Simulation summary

YScIn2AlN5 in Imm2
functional: PBE
calculated energy gap: 1.5 eV

GeSSe in P3m1, sheet, 1 layer
functional: r2SCAN+D3(BJ)
remark: doubtful
valence band maximum below the vacuum level: 5.9 eV

ZrGa3 in I4/mmm, (100) surface, 7.7 Å film
functional: PBE
remark: doubtful: the cell isn't fully relaxed
density of states within about 0.2 eV of the Fermi energy: 0.711 states/eV per atom

BiSbSe3, neutral Bi-on-Se antisite (next to 3 Bi) in a sheet, under +1.5% of biaxial strain in its plane, 35-atom cell, from the pure elements
functional: MACE-MPA-0 (machine-learned potential)
defect formation energy: 1.1 eV

monoclinic trinickel tetraselenide, (001) surface, 10.5 Å film
functional: SevenNet-l3i5 (machine-learned potential)
surface energy γ: 0.7 J/m^2

Sc3In2N5 in Immm
functional: PET-MAD-S 1.6 (machine-learned potential)
bulk elastic modulus: 191 GPa

α-quartz GeO2 in P3221, (0001) surface, 7.6 Å film
functional: PBE
electron affinity χ: 5.7 eV

GaAlSb2 in R3m, (11-20) surface, 8.6 Å film
functional: LDA
calculated direct band gap: 0.974 eV